| Crystal | Space group | Theory | Remark | ΔHf [eV per atom] |
|---|---|---|---|---|
| ordered Mg0.5Cd0.5CuO2 | Cmmm | PBEsol | doubtful: the cell's symmetry or starting geometry may have kept it from a lower structure | -1.1 |